Within rev-vdW-DF2, atomic nitrogen on Mo(100) (least tightly bound of 8 adsorbed N per cell (10.1 per nm²), on its energetically most favorable site, with the others kept on the surface) is found to have a greatest distance moved by a host atom under the combined influence of the cell's N atoms of 0.36 angstrom and an energy cost of the host-lattice distortion caused by all N atoms in the cell together of 3.97 eV.

Within rev-vdW-DF2, atomic carbon on W(100) (C coverage 1.2 atoms/nm², lowest-energy site) is found to have a largest shift in a host atom's position of 0.41 angstrom and a host strain energy E$_{strain}$ of 0.66 eV.